1. CrSiTe3, sheet, +2% biaxial strain in its plane: GGA-PBE magnetic moment 0.60 Bohr magnetons per atom
2. AlB<sub>2</sub>N<sub>3</sub> (Cm), under 3 GPa: GW (G0W0 from PBE) calculated smallest direct gap 4.933 eV
3. ScCu2 (I4/mmm): r²SCAN density of states within about 0.2 eV of the Fermi energy 0.353 states/eV per atom, average Fermi velocity 5.391 10⁵ m/s
4. vacancy-ordered double perovskite Cs<sub>2</sub>SnI<sub>6</sub>, under biaxial strain of -3% in the (001) plane: PBEsol+D3(BJ) calculated VBM–CBM gap 0.00 eV
5. H (Cmmm), +0.75% shear strain between [010] and [100]: rev-vdW-DF2 calculated VBM–CBM gap 8.16 eV [experiment: unstrained H2 (solid, P63/mmc): band gap = 15.0 eV (solid molecular hydrogen)]
6. Fe<sub>6</sub>PtPd<sub>5</sub> (P4/mmm), -1.6% strain applied along the [100] axis: GGA-PBE density of states within about 0.4 eV of the Fermi energy 0.754 states/eV per atom, electron spin polarization in an energy window around E<sub>F</sub> -56.00 %, maximum local spin moment 2.931 μB, uniaxial tensile stress (negative in compression) -4.636 GPa
7. AlVC2 (P3m1), +2% biaxial strain in the (0001) plane, other dimensions held: TPSS density of states within about 0.2 eV of the Fermi energy 0.230 states/eV per atom
8. Nb<sub>2</sub>Cr<sub>2</sub>CN (P4mm), (001) plane strained biaxially by -2.25%, remaining dimensions unchanged: LDA density of states within about 0.2 eV of the Fermi energy 0.358 states/eV per atom, strain energy per atom 30.13 meV atom⁻¹, average in-plane stress (tensile positive) -20.94 GPa
9. pyrochlore Cd<sub>2</sub>Os<sub>2</sub>O<sub>7</sub>: GGA-PBEsol volume per atom 12.0 Å^3/atom
10. CdAgZn<sub>2</sub> (Fm-3m): GGA-PBE volume per atom 16.6 Å^3/atom
11. SnGe<sub>2</sub>Si<sub>3</sub>N<sub>8</sub> (Pm): GGA-PBE volume per atom 12.2 Å^3/atom
12. InBNAs (P3m1): rev-vdW-DF2 crystal density 5.517 g/cm³, average nearest-neighbor distance 2.144 Å, length of lattice vector a 2.718 Å, unit cell dimension c 10.09 Å, average In-site bond length (9 nearest neighbors) 2.916 Å